First-principles data

Mg3MoN4 in P-6m2 / DD-RSH-CAM with spin-orbit coupling / offset of the lowest direct gap above the band gap calculated with DD-RSH-CAM: 1.19 eV
LiP in P21/c, No. 14 / DD-RSH-CAM / offset of the lowest direct gap above the band gap calculated with DD-RSH-CAM: 0.32 eV